Calculated properties

HSE run on beta-Ga2O3 (C2/m), rhenium dopant on a gallium site, charge-state-specific ground-state geometry (remark: the supercell may bias an open shell's anisotropy; not checked against measurements) finished: lowest principal value of the defect elastic dipole, q = +3, Fermi energy at the valence-band maximum (expansion positive) = 2.9 eV, intermediate principal value of the force dipole tensor (elastic dipole, positive for dilation of the crystal) in the +3 charge state, E_F at the valence band top = 9.2 eV, most positive principal value of the elastic dipole tensor for charge state +3, Fermi level pinned at the VBM (positive for an expansive defect) = 10.3 eV
harmonic transition-state theory on optB88-vdW//rev-vdW-DF2 run on reaction SiH2I2* → SiHI2* + H* on Si-terminated CoSi2(111) precovered with 4.0 (Cp) per nm², slab cell with a surface area of 1.49 nm² (remark: the same calculation in rev-vdW-DF2 missed its lab check on clean surfaces' barriers; the layer rearranges into a higher form than its reference, and a lower one may exist) finished: log10 of the reverse rate constant in s⁻¹ at 300 °C, per site at unit coverages = 10.0
HISS run on near-interfacial V_O in a stack of nitrided SiO2 on the polar basal planes of 4H-SiC, in amorphous SiO2, 4.6 Å from interface 1 (nitrided SiO2 on Si-face 4H-SiC(0001)), site bonded to 2 Si (remark: one site in one model; a metastable level in HSE06; the same calculation in HSE06 missed its lab check) finished: ε(+2/+1) − E_VBM, 4H-SiC = 0.75 eV
r2SCAN+rVV10 run on SiMe4 adsorbed on hydroxylated rutile SnO2(110), with 4.7 terminal OH and 4.7 bridging OH per nm², non-dissociative adsorption, θ = 0.78 nm⁻² finished: net Bader charge of the adsorbate = 0.02 e, adsorbate-induced shift of the vacuum level = -0.07 eV
PBEsol on r2SCAN+rVV10 geometries run on slab model of the tetragonal HfO2 (101) surface (P42/nmc, free-standing, 6 cation layers), bare slab with 2 Y replacing surface-layer Hf and 1 oxygen vacancy per 45 Å² in-plane cell, indices in the 3.6 × 3.6 × 5.2 Å basis (remark: not checked against measurements; the doped film is only metastable) finished: dopant formation energy with bixbyite Y2O3 as source and monoclinic HfO2 as sink = -0.797 eV per Y, vacuum-level offset of the doped film minus that of the undoped film (dopant-side face relative to the opposite face) = -0.14 eV
ωB97M-V//ωB97X-D3(BJ) run on gas-phase dissociation pyrrolidine → C4H8N (SMILES [CH]1CCCN1) + H (remark: not checked against measurements) finished: D_0 = 3.78 eV
rev-vdW-DF2//r2SCAN+rVV10 run on amorphous Al2O3 with 7.2 F per nm², reaction Al* + 3 F* + SiI4(g) → Al vacancy + AlF2I(g) + SiFI3(g) at a top Al atom (originally bonded to 2 O and 2 F), 1.11 nm² cell (remark: r2SCAN+rVV10 missed its lab check on which materials etch; one patch of a glass that a learned potential made; the surface is metastable, as it has a lower form) finished: ΔE_rxn per atom removed (overall reaction) = 2.61 eV
CCSD(T)//ωB97X-D3(BJ) run on gas-phase ion-pair formation e⁻ + SnH2(OH) → SnH2⁺ (as loosely held pieces) + OH⁻ + e⁻ (remark: not checked against measurements) finished: 0 K thermochemical threshold energy = 8.70 eV
r²SCAN run on SrRu2Ge2 (I4/mmm), r2SCAN structure finished: average Fermi velocity = 4.35 ×10⁵ m/s
PBEsol ΔSCF on HSE06 geometries run on GaN capped with Si3N4 on its polar surfaces, Si atom (bonded to 4 N at 1.69 to 1.80 Å; 2.0 Å into the amorphous Si3N4 from the interface at the N face (000-1) of GaN) in a stack (remark: atoms' shifts narrowly missed their lab check; one small model of the interface; the frozen core made Si's shifts 12% too large in test molecules) finished: silicon 2p binding energy minus its average over the interior of the amorphous Si3N4 layer = -0.14 eV, Si 2p binding-energy shift in the initial-state approximation, referenced to the mean line inside the amorphous Si3N4 layer = -0.13 eV, total minus initial-state Si 2p core-level shift (both relative to the mean line inside the amorphous Si3N4) = -0.01 eV
scalar-relativistic PBE0 run on pair of neutral Ar and Sb atoms in vacuum, lowest-energy state found, classical scattering from the repulsive branch, as a function of c.m. collision energy (remark: not checked against measurements) finished: elastic momentum-transfer cross section Q_m at 100 eV = 4.70 Å², elastic momentum-transfer cross section Q_m at 300 eV = 2.75 Å², elastic momentum-transfer cross section Q_m at 1000 eV = 1.40 Å², elastic momentum-transfer cross section Q_m at 3000 eV = 0.681 Å²
GGA-PBEsol run on one layer of pseudomorphic Ta on Mo(110) (remark: the added element's arrangement is assumed) finished: electron work function = 4.9 eV
ωB97X-D3(BJ) run on gaseous NiO2, name: nickel dioxide (remark: a ground state's spin is unsure) finished: centre-to-ligand Ni–O distance = 1.722 angstrom, ∠O–Ni–O = 180 deg
LDA run on rutile TiO2 with 1 Sn for Ti in 8 formula units, (110) film clamped to the lattice of RuO2, space group C2/m, the ideal rutile cell's axes a ≤ b (remark: not checked against measurements) finished: unit cell parameter a = 4.479 angstrom, b-axis lattice constant = 4.479 angstrom, unit-cell dimension c = 3.077 angstrom, formula-unit volume = 30.86 Å³, maximum lattice angle deviation from 90° = 1.2 deg
harmonic transition-state theory on r2SCAN+rVV10//rev-vdW-DF2 run on HI* → H* + I* on Al/Ir-terminated IrAl(110) (remark: the same calculation in rev-vdW-DF2 missed its lab check on barriers; the saddle is mainly another motion than the bond's breaking) finished: log₁₀ of the forward rate constant k_f (s⁻¹) at 200 °C = 12.2, log₁₀ of the forward rate constant k_f (s⁻¹) at 300 °C = 12.2, log₁₀ of the forward rate constant k_f (s⁻¹) at 400 °C = 12.2, log10 of the reverse rate constant in s⁻¹ at 300 °C, per site at unit coverages = -5.0, log10 of the reactive sticking coefficient at 300 °C = 0.0
ωB97X-D3(BJ) run on gaseous TaCl4(acac), name: (acetylacetonato)tetrachlorotantalum finished: zero-point energy = 3.242 eV